{"compound": "gallium(III) phosphide", "system": "P-on-Ga antisite defect, -1 charge state, S = 1/2, near-C3v symmetry", "method": "DD-PBE0 on HSE06 geometries", "combined contribution of all gallium atoms to the net spin magnetisation [electrons]": 0.16, "combined contribution of all phosphorus atoms to the net spin magnetisation [electrons]": 0.84}
{"compound": "wurtzite GaN", "space_group": "P63mc", "system": "Sn on Ga's site next to a vacancy of Ga, charge +1, spin 3/2, about Cs symmetry", "method": "DD-PBE0 on HSE06 geometries", "remark": "the ground state is unsure", "combined contribution of all gallium atoms to the net spin magnetisation [electrons]": -0.02, "combined contribution of all nitrogen atoms to the net spin magnetisation [electrons]": 3.02, "combined contribution of all tin atoms to the net spin magnetisation [electrons]": 0.00}
{"compound": "beta-gallia", "space_group": "C2/m", "system": "O–Hf defect pair (O_{i}–Hf_{Ga}), q = 0, S = 1/2, 6-fold coordinated Ga site with a mean O–Ga distance of 2.00 Å, approximate C1 symmetry", "method": "DD-PBE0 on HSE06 geometries", "remark": "this charge is never the stable one", "combined contribution of all gallium atoms to the net spin magnetisation [electrons]": -0.02, "combined contribution of all hafnium atoms to the net spin magnetisation [electrons]": -0.01, "combined contribution of all oxygen atoms to the net spin magnetisation [electrons]": 1.03}